First-principles data

Task: estimate the HISS result for interstitial Ga near the interface in model 2 of a-SiO2 on a-InGaZnO4 (0.5 Å into the amorphous InGaZnO4 from interface 2, bonded to 5 O at charge +3, bonded to 1 In + 3 O at charge +1) (remark: one site in one model; a metastable level in HSE06; includes a wider rearrangement of the stack; the defect moves or rebonds away from this site; not converged with the cell's size; the same calculation in HSE06 missed its lab check).
Answer: transition level above valence band of amorphous InGaZnO4 (+2/+1) 2.28 eV

Q: What does TASK give for an O vacancy with added NH near the interface of amorphous Al2O3 on amorphous InGaZnO4 (in the amorphous InGaZnO4, 6.4 Å away from interface 1) (remark: one site in one model; one charge is only metastable; the glass itself may hold the carrier; the passivant doesn't stay bonded at the defect; the defect moves or rebonds away from this site; includes a wider rearrangement of the stack; an unsure charge correction; its depth differs with its charge; the same calculation in HSE06 missed its lab check)?
A: The transition level above valence band of amorphous InGaZnO4 (+6/+5) is -0.22 eV and the transition level above valence band of amorphous InGaZnO4 (+6/+4) is -0.04 eV.

Task: estimate the HISS result for an O vacancy with 2 La in place of 2 Hf beside it near the interface of amorphous HfO2 on amorphous InGaZnO4 (5.7 Å into the amorphous HfO2 from interface 1) (remark: one site in one model; involves a charge at which the stack's own anions bond to each other; the same calculation in HSE06 missed its lab check).
Answer: transition level above valence band of amorphous InGaZnO4 (+2/0) 2.42 eV